Simulation summary

CoCu (Imma); PBEsol; total magnetic moment per atom 0.82 μB/atom